First-principles data

With r2SCAN+D3(BJ)-ATM, we obtain for a neutral scandium-on-lanthanum antisite defect (Sc(La)) (site 2 of 2) in lanthanum scandium oxide (La3ScO6) (Amm2) (30-atom supercell, referenced to the pure elements) a formation enthalpy of 0.75 eV.